At the r²SCAN level, GaAs in F-43m, No. 216 (under (111)[1-10] shear, all other stress components relaxed) shows a shear modulus (at small strain) of 39 GPa.

According to r²SCAN, Pt2Si in I4/mmm (in shear on (010) along [100], other stresses relaxed) has a shear modulus (at small strain) of 174 GPa.

At the PBEsol level, Co in Fm-3m, No. 225 (under (111)[-1-12] shear, all other stress components relaxed) shows a shear modulus (at small strain) of 91 GPa.